- LaAl2Ge2 in P-3m1, trigonal, +1.5% biaxial strain in the (0001) plane, other dimensions held: PET-MAD-S 1.6 (machine-learned potential) min. optical phonon freq. at Γ (imag. as negative) 91.66 cm^-1
- Ba3ZrSn2O9 in P4/mmm, at 4 GPa: HSE06@PBE computed minimum direct band gap 3.742 eV
- FePd2Pt in Pmmm, orthorhombic, +0.8% uniaxial strain along [010]: PBEsol V/N 14 Å³ per atom
- LiBaLaTeO6 in F-43m, at 16 GPa: r²SCAN length of lattice vector a 7.721 Å, calculated density 7.312 g/cm^3, mean nearest-neighbour distance 2.067 Å, shortest Ba nearest-neighbour distance 2.730 Å, maximum first-shell Ba–neighbour separation r_max 2.730 Å, ΔV/V_0 -10.09 %
- BST 50/50 (BaSrTi2O6) in Fm-3m, cubic, +1.5% uniaxial strain along [111]: PET-OMat-S (machine-learned potential) V/N 13 Å³ per atom
- Ga2AsCl in Pmn21, orthorhombic, +1.12% shear strain between [001] and [010]: LDA average DOS within approximately ±0.2 eV of the Fermi level 0.059 states/eV per atom, E(ε) − E(0) 0.289 meV per atom, shear stress σ_s 0.393 GPa
- BiTiO3 in R3m, rhombohedral: PBEsol V/N 12 Å³ per atom
- HfW3Mo2N6 in P-3m1, at 16 GPa: LDA average DOS within approximately ±0.4 eV of the Fermi level 0.366 states/eV per atom
- Al3NPAs in P3m1, -1.5% uniaxial strain along [0001]: vdW-DF-cx V/N 18 Å³ per atom
- Fe2GeSi in P21, monoclinic, at 1.5 GPa: PBE length of lattice vector a 4.554 Å, unit-cell edge length b 4.553 Å, cell parameter along the c axis 4.562 Å, calculated density 7.458 g/cm^3, mean nearest-neighbour distance 2.321 Å, shortest Fe nearest-neighbour distance 2.296 Å
- Hf2ZrTiSe8 in P-3m1, trigonal, -2.4% biaxial strain in the (0001) plane: rev-vdW-DF2 V/N 23 Å³ per atom
- indium gallium zinc oxide (InGaZnO4) in R3m, rhombohedral, -3% uniaxial strain along [11-20]: PBEsol cell parameter along the c axis 26.01 Å, calculated density 6.421 g/cm^3, mean nearest-neighbour distance 1.978 Å, shortest Ga nearest-neighbour distance 1.895 Å, maximum first-shell Ga–neighbour separation r_max 1.981 Å, average strain perpendicular to the loading direction 1.039 % [lab value: InGaZnO4 (R-3m): density 6.1 g/cm³ (single crystal, epitaxial film, X-ray reflectivity)]
- PdRuFe4 in Cmme, orthorhombic: WC (remark: doubtful: it includes the strain energy of another functional's geometry) formation energy per atom 0.3 eV/atom
- EuNi2As2 in I4/mmm, tetragonal, +1.6% biaxial strain in the (001) plane, other dimensions held: PBE maximum local spin moment 6.487 Bohr magnetons, E(ε) − E(0) 5.041 meV per atom, avg. in-plane stress (+ = tension) 3.025 GPa
- NaMgBO3 in C2/c, monoclinic: PBEsol (remark: doubtful) hole effective mass (harmonic mean over directions) 1.601 m0
- K2TaNbO6 in Fm-3m, cubic: r²SCAN+rVV10 formation energy per atom -2.9 eV/atom